Simulation summary

[DFT-LDA] Cu₄Ge₂S₃Se₃ (space group Pmm2, no. 25), Pmm2 order with 50% unlike pairs (remark: doubtful: it includes the strain energy of another functional's geometry): E − E(Pmm2 order, 56% unlike pairs) = 61.24 meV atom⁻¹